Within rVV10, SnCdTiTe4 (No. 160) is found to have a formation energy of -0.33 eV/atom.
NbBi (No. 109) (ε_biax = -1.6% in the (001) plane) was studied in PBE, where its mean atomic volume equals 23.1 Å³/atom.
Measurements on Cu (Fm-3m) find a shear modulus of 46 GPa (99.90% pure), a Young's modulus of 117 GPa (hard temper), a C11 of 168.4 GPa (cubic, single crystal, 298 K) and a C12 of 121 GPa (fcc, single crystal, 298 K). Within PBEsol, fcc Cu is found to have a DOS within ~0.2 eV of EF of 0.309 states/eV per atom, a ⟨vF⟩ of 10.71 10⁵ m/s, a Voigt–Reuss–Hill shear modulus of 65.42 GPa, an isotropic Young's modulus in the Voigt–Reuss–Hill (VRH) scheme of 174.4 GPa, an elastic stiffness c11 of 218.4 GPa and an elastic stiffness c12 of 152.2 GPa.
Within PET-OMat-S (machine-learned potential), MnNi2Cu (No. 65) (+0.5% [100] uniaxial strain) (remark: doubtful: it relaxed to a cell whose proportions differ from the given one's by over 8%) is found to have a mean atomic volume of 11.6 Å³/atom.
Within PBEsol, MgZn2S2Se (No. 156) is found to have an elastic stiffness c13 of 41.63 GPa, an elastic stiffness c33 of 117.2 GPa, an elastic stiffness c44 of 18.58 GPa, a ν_VRH of 0.336, a polycrystalline longitudinal elastic wave velocity vl of 5.055 km s⁻¹ and a shear sound speed (polycrystalline) of 2.512 km s⁻¹.
YScO3 (No. 10) was studied in PET-OMAD-S+D3(BJ) (machine-learned potential), where its mean atomic volume equals 11.9 Å³/atom.
Within MACE-MPA-0 (machine-learned potential), Li6BiAs (No. 123) is found to have an elastic stiffness c44 of 44.44 GPa, a ν_VRH of 0.172, a polycrystalline longitudinal elastic wave velocity vl of 3.955 km s⁻¹, a shear sound speed (polycrystalline) of 2.490 km s⁻¹ and a θD from elastic constants of 319.9 K.
Within optB88-vdW, SrGeCl4 (No. 129) is found to have a hole effective mass mh* harmonically averaged over directions of 1.555 m_e.
Fe3Ni3O8 (No. 44) (uniaxially strained by +1.6% along [001], zero transverse strain) was studied in PBEsol (remark: doubtful), where its mean nearest-neighbour distance equals 1.899 Å, its shortest O nearest-neighbour distance equals 1.868 Å and its longest O bond length in the first coordination shell equals 2.018 Å.
Within GFN1-xTB (tight binding), white tin (Sn) (-1.6% [110] uniaxial strain) is found to have a lowest Γ-point phonon frequency excluding acoustic modes (imaginary reported as negative) of -54.65 cm^-1.
HfSnSe4 (No. 65) was studied in PBE, where its DOS within ~0.2 eV of EF equals 0.208 states/eV per atom.
Within PBEsol, Ta2Nb5P7 (C2/m) is found to have an average nearest-neighbor distance at the 6-coordinate P site of 2.560 Å.
Hg2SO4 (No. 13) was studied in r2SCAN+rVV10, where its hole effective mass mh* harmonically averaged over directions equals 0.507 m_e.
Within PBE, Ni4SiGe3 (No. 6) is found to have a shortest Ge nearest-neighbour distance of 2.348 Å and a longest Ge bond length in the first coordination shell of 2.840 Å.
rutile NiF2 was studied in r2SCAN0, where its magnetic moment per atom equals 0.00 Bohr magnetons per atom.
Zn5S4Se (No. 160) was studied in PBEsol, where its hole effective mass mh* harmonically averaged over directions equals 0.387 m_e.